DFT results

Compound  System  Method  Remark  Result
an O vacancy near the interface of amorphous HfO2 on amorphous In3GaZn2O8  2.8 Å into the amorphous In3GaZn2O8 from interface 2, at a site bonded to 3 In + 1 Zn  HSE  one site in one model; a lower structure may be missing; this method missed its lab check  U_eff = E(q+1) + E(q−1) − 2E(q) at q = +1 -0.18 eV
an isolated pair of neutral He and V atoms  lowest electronic state found, head-on collision, by centre-of-mass energy  scalar-relativistic CCSD(T)  not checked against measurements  distance of closest approach at 1000 eV 0.2132 Å; distance of closest approach at 3000 eV 0.1108 Å
H-capped germanium (100)-(2×1) surface, one H on each atom of the dimers  reaction Ge-H* + SiH2Cl2 → Ge-SiH2Cl* + HCl, 1.28 nm² cell, gas at 10 Pa  transition-state theory on r²SCAN+rVV10  this method missed its lab check on sticking probabilities; with estimated vibrations  log10 of the net turnover frequency in s⁻¹ at 150 °C, neglecting competing reactions -16.0; log10 of the net turnover frequency in s⁻¹ at 250 °C, neglecting competing reactions -12.8; log10 of the net turnover frequency in s⁻¹ at 350 °C, neglecting competing reactions -10.6; log10 of the net turnover frequency in s⁻¹ at 450 °C, neglecting competing reactions -9.0
amorphous HfO2 on amorphous InGa3Zn2O8  mean line of the regular O atoms inside the amorphous HfO2 in a stack  r²SCAN ΔSCF on HSE06 geometries  one small model of the interface; includes this model's interface dipole  energy of the O 1s core level below the valence band maximum (VBM) of amorphous InGa$_3$Zn$_2$O$_8$, calibrated to a single measured line 528.01 eV
amorphous In-Ga-Zn-O (In:Ga:Zn = 5:1:6)  O atom (bonded to 1 Ga and 2 Zn; 3.14 Å from the defect) at interstitial H (charge -1; as H on metal; nearest metals Zn at 1.7 Å, In at 2.0 Å, In at 2.8 Å, In at 3.0 Å and Zn at 3.1 Å)  r²SCAN  not checked against measurements; a learned potential made the glass; usually not the lowest form at this charge; without the cell's charged background, about 0.2 eV higher per unit of positive charge; with the core hole its sign may differ  initial-state chemical shift of the O 1s binding energy from its mean in the defect-free film -0.46 eV; initial-state contribution to the O 1s binding energy shift, referenced to the same atom with no defect present 0.05 eV
gaseous SiBr3  name: tribromosilyl radical  ωB97X-D3(BJ)  -  harmonic normal-mode frequency no. 1 of 6 counted from the lowest 102 cm-1; harmonic normal-mode frequency no. 2 of 6 counted from the lowest 102 cm-1; harmonic normal-mode frequency no. 3 of 6 counted from the lowest 161 cm-1; harmonic normal-mode frequency no. 4 of 6 counted from the lowest 359 cm-1; harmonic normal-mode frequency no. 5 of 6 counted from the lowest 490 cm-1; harmonic normal-mode frequency no. 6 of 6 counted from the lowest 490 cm-1
a-In-Ga-O (cation ratio In:Ga = 1:5)  O atom (neighbours Ga at 1.84 Å (which has 4 O), Ga at 1.99 Å (5 O), In at 2.19 Å (5 O); H at 1.93 Å; 1.93 Å from the defect) at interstitial H (charge 0; as H on metal; nearest metals Ga at 2.1 Å, Ga at 2.2 Å, Ga at 2.9 Å, Ga at 2.9 Å and In at 3.1 Å)  LAK on r²SCAN geometries  a learned potential made the glass; the structure isn't a minimum in HSE06; this form is never the stable one in HSE06  ¹⁷O isotropic hyperfine coupling constant -80.0 MHz; ¹⁷O hyperfine principal value (smallest in magnitude) -43.0 MHz; intermediate-magnitude ¹⁷O A-tensor principal component -45.0 MHz; principal value of A(¹⁷O) with the largest magnitude -151 MHz
one Sn atom on free-standing monolayer 1H-WSe2 with O in place of one Se of the upper face  at the transition state for passing through  r²SCAN+rVV10  -  energy required to deform the sheet 7.11 eV